When Al₂BaS₄ (100) (I422) (3.8 Å film) is calculated with LDA, the EA is 3.22 eV. We ran HSE06 on CdFrP (101) (P4/nmm) (8.0 Å film) and found that its EA is 3.05 eV. When FFrO₂Se (010) (P2₁/m) (16.5 Å film) is calculated with rev-vdW-DF2, the EA is 2.91 eV. We ran HSE06 on C₄Si₃Ti (010) (Cm) (4.7 Å film) and found that its EA is 4.24 eV. When AlGa₂O₆Sc (001) (C2/c) (10.3 Å film) is calculated with r²SCAN+rVV10, the EA is 3.66 eV. When Se₃Ti₂ (101̄1) (R3̄c) (5.2 Å film) is calculated with HSEsol, the EA is 4.49 eV. We ran MVS on the (11-20) surface of PbSnTe2 (R-3m) (11.2 Å film) and found that its EA is 4.18 eV. When AsCuSr (112̄0) (P6₃/mmc) (8.4 Å film) is calculated with PBEsol, the EA is 2.92 eV. We ran HSE06 on a free-standing 2D crystal of CdPb₃SSe₃ (Imm2) (2 layers) (remark: doubtful) and found that its EA is 3.41 eV. We ran PBEsol on AgBaNaSe₄Sn (100) (I4̄) (3.7 Å film) and found that its EA is 3.91 eV. When CuF₃Na (001) (Pnma) (5.4 Å film) is calculated with HSE12s, the EA is 2.54 eV. We ran HSE06+D3 on a free-standing 2D crystal of GaIn₃SSe₃ (Pmc2₁) (1 layer) (remark: doubtful) and found that its EA is 4.12 eV. We ran TM on BaMgO₂ (001) (Pnma) (6.0 Å film) and found that its EA is 2.20 eV. When a free-standing 2D crystal of In₂Po₅ is calculated with PBEsol, the EA is 3.90 eV. When a sheet of ZrMo2Se4Te2 (Cm) (1 layer) is calculated with r²SCAN+D3(BJ) (remark: doubtful), the EA is 5.01 eV. When the (100) surface of Cs3AuGe4 (Pmmn) (10.7 Å film) is calculated with HISS, the EA is 2.11 eV. We ran r2SCAN on the (100) surface of Pb3Sn2Se2Te3 (C2/m) (6.4 Å film) and found that its EA is 4.21 eV. We ran rVV10 on a free-standing 2D crystal of CaGe₂P₂ (R3̄m) (2 layers) and found that its EA is 3.85 eV. We ran HSE06 on a thin (101̄0)-oriented layer of ORb₂ (about 14 Å thick, with K for the outermost Rb) and found that its EA is 1.21 eV. We ran r2SCAN on Cl₂Fr₄O (100) (I4/mmm) (5.8 Å film) and found that its EA is 0.90 eV. We ran vdW-DF3-opt1 on AgS₂Y (112̄0) (P3m1) (6.0 Å film) and found that its EA is 3.23 eV. We ran r²SCAN+rVV10 on the (10-10) surface of PbAl2ZrO6 (P-3m1) (9.0 Å film) and found that its EA is 2.65 eV. When a sheet of Ga2SeS (P2/m) (1 layer) is calculated with MS0, the EA is 3.56 eV. We ran HISS on CsP₂RbZn₂ (112̄0) (P3̄m1) (4.1 Å film) and found that its EA is 1.20 eV. We ran r2SCAN on O₄TiV (110) (C222₁) (13.8 Å film) and found that its EA is 5.14 eV. When the (11-20) surface of AgInSe2 (R3m) (6.5 Å film) is calculated with HSE03 (remark: doubtful: this k-mesh is coarse for a metal), the EA is 4.48 eV. We ran optB88-vdW on KScSe₂ (112̄0) (R3m) (5.9 Å film) and found that its EA is 3.20 eV. When Al₂In₃PSb₄ (112̄0) (R3m) (8.8 Å film) is calculated with r2SCAN, the EA is 3.87 eV. When pyrite-type MgTe₂ (110) (Pa3̄) (5.0 Å film) is calculated with PBEsol, the EA is 3.94 eV. When GaInNa₂Se₄ (100) (I4̄) (10.1 Å film) is calculated with HSEsol, the EA is 3.56 eV. We ran HSE06 on a neutral Cu vacancy in a sheet of CuF3 (32-atom cell) and found that its EA is 9.02 eV. When a free-standing 2D crystal of O₄PtSn is calculated with r2SCAN, the EA is 5.18 eV.